| Compound | Symmetry | System | Functional | Remark | Result |
|---|---|---|---|---|---|
| MgZn3Sn2Si2O12 | R3 | - | RPBE | doubtful | hole effective mass (harmonic mean over directions) 4.707 m0 |
| Sc3Ga2AlN6 | Cm | - | WC | - | hole effective mass (harmonic mean over directions) 0.756 m0 |
| AlGa3SeS3 | P3m1 | - | PBE+D3(BJ) | - | hole effective mass (harmonic mean over directions) 0.429 m0 |
| MgPb3I8 | P2/m | isolated sheet, 1L nanosheet | revPBE+D3(BJ) | - | hole effective mass (harmonic mean over directions) 2.180 m0 |
| SnWO5 | Cm | - | r2SCAN | doubtful | hole effective mass (harmonic mean over directions) 5.567 m0 |
| LiBiHf2O6 | R3 | - | PBE | - | hole effective mass (harmonic mean over directions) 2.255 m0 |
| Zn2ScInAl2O8 | C2/m | - | PBEsol | - | hole effective mass (harmonic mean over directions) 1.521 m0; G_VRH 81.11 GPa; Hill Young's modulus EH 210.0 GPa; frequency of the highest optical mode at Γ in the computed cell 661.7 cm⁻¹; energy of mixing ΔE_mix (reference states: ZnScAlO4 and ZnInAlO4, both in space group Imma) 6.574 meV/atom; Hill-averaged Poisson ratio 0.295 |
| Al4SbAs3 | P-43m | - | rSCAN | - | hole effective mass (harmonic mean over directions) 0.233 m0; frequency of the highest optical mode at Γ in the computed cell 394.3 cm⁻¹; energy of mixing ΔE_mix (reference states: AlAs and AlSb, both in space group F-43m) 32.55 meV/atom |
| CsK3Ag4O4 | Imm2 | - | LDA | doubtful | hole effective mass (harmonic mean over directions) 2.127 m0 |
| ordered Cs0.5Rb0.5O | Imm2 | - | r2SCAN | - | hole effective mass (harmonic mean over directions) 1.969 m0; energy of mixing ΔE_mix (reference states: CsO and RbO, both in space group Immm) 7.544 meV/atom |
| HfTiSn2O8 | Imm2 | - | RPBE | - | hole effective mass (harmonic mean over directions) 1.883 m0; energy of mixing ΔE_mix (reference states: HfTi3O8 and HfSn3O8, both in space group Immm) 26.21 meV/atom |
| ordered GeS0.25Te0.75 | Pm | - | r²SCAN+rVV10 | doubtful: the gap is so narrow that the bands may be inverted | hole effective mass (harmonic mean over directions) 0.115 m0 |
| AlIn3P2As2 | P1 | - | PBE | - | hole effective mass (harmonic mean over directions) 0.108 m0; energy of mixing ΔE_mix (reference states: In2PAs and Al2PAs, both in space group Cm) 8.038 meV/atom |
| HfSn2N4 | P21/m | - | r2SCAN | doubtful | hole effective mass (harmonic mean over directions) 1.672 m0 |
| MoO3-II | - | isolated sheet, thickness of 2 layers | vdW-DF-C09 | - | hole effective mass (harmonic mean over directions) 1.151 m0 |
| CdZn5S4TeSe | Cm | - | GLLB-SC | - | hole effective mass (harmonic mean over directions) 0.509 m0 |
| Cu2BiSbS4 | Pmn2_1 | - | LDA | - | hole effective mass (harmonic mean over directions) 2.688 m0 |
| ScAsSe2Te | R3m | - | PBE+D3(BJ) | doubtful: the gap is so narrow that the bands may be inverted | hole effective mass (harmonic mean over directions) 0.127 m0 |
| Al6As2PSb3 | Cm | - | PBE | - | hole effective mass (harmonic mean over directions) 0.212 m0 |
| Sc4AlGaN6 | C2/m | - | LDA | - | hole effective mass (harmonic mean over directions) 0.433 m0 |
| CuI | P4/nmm | isolated sheet, thickness of 5 layers | PBE+D3(BJ) | - | hole effective mass (harmonic mean over directions) 0.452 m0 |
| ordered Ba0.5Sr1.5S3 | Imm2 | - | PBEsol+D3(BJ) | - | hole effective mass (harmonic mean over directions) 1.011 m0; frequency of the highest optical mode at Γ in the computed cell 466.1 cm⁻¹; energy of mixing ΔE_mix (reference states: Ba2S3 and Sr2S3, both in space group I41md) 17.07 meV/atom |
| Cd2HgZn2S5 | R3m | - | r2SCAN | - | hole effective mass (harmonic mean over directions) 0.407 m0 |
| Hf2SnGeO8 | I-4m2 | - | PBE | doubtful | hole effective mass (harmonic mean over directions) 1.668 m0 |